Simulation summary

DD-PBE0 on HSE06 geometries predicts that C_{B}-Si_{B} in hexagonal boron nitride (at the measured lattice, charge +1, spin 1/2, about C1 symmetry, nucleus: B with 3 N at 1.41 to 1.51 Å, 2.62 Å from the atom with the most spin) has a ¹¹B Fermi contact term A_iso of -2.34 MHz, a ¹¹B anisotropic hyperfine constant b (A∥ = a + 2b) of -0.61 MHz, a boron-11 quadrupole coupling constant (QCC) of 3.54 MHz and a N↑ − N↓ in the atom's Voronoi cell of 0.004 electrons.